Calculated properties

formula; symmetry; system; method; remark; result
Zr2O3Se; Pmm2, orthorhombic; -; SevenNet-0+D3(BJ) (machine-learned potential); without LO-TO splitting; maximum zone-center phonon frequency (no LO-TO splitting) 749 cm⁻¹
Y2Ge2Te5; P-3m1, trigonal; -; LDA; -; min. optical phonon freq. at Γ (imag. as negative) 28.01 cm⁻¹
BaPbZr2O6; Pmm2, orthorhombic; under biaxial strain of -3% in the (001) plane, other dimensions fixed; GGA-PBEsol; without LO-TO splitting; maximum zone-center phonon frequency (no LO-TO splitting) 798 cm⁻¹
Pd5TlAs; P4/mmm, tetragonal; -1% uniaxial deformation along [100]; SCAN; -; average DOS within approximately ±0.2 eV of the Fermi level 0.152 states/eV per atom